Calculated properties

Compound	Space group	Method	Remark	Mixing energy relative to Sr₂PtCd₃Ga₄ and Sr₂PtCd₃Al₄ in the P-4m2 structure [meV atom⁻¹]
Sr4Pt2Cd6Al5Ga3	Fmm2	MS1	doubtful: it includes the strain energy of another functional's geometry	-2.920